Computed values

r2SCAN+rVV10 predicts that a free-standing (001) film of 6 cation layers cut from monoclinic (P21/c) HfO2 (2×1 cell, bare, doped with 2 Sc for Hf and 1 O vacancy per 53 Å² cell, dopants in the middle layers) (remark: not checked against measurements) has a mean CN_eff(Sc) of 5.6, an avg. bond length (Sc) of 2.098 Å, a mean net atomic charge of Sc from Bader analysis of 2.08 e, a d_min(Sc–Sc) of 3.89 Å, a nearest oxygen vacancy–scandium distance of 2.23 Å and a mean change in the vectors of bonds distant from the dopant sites of 0.04 Å.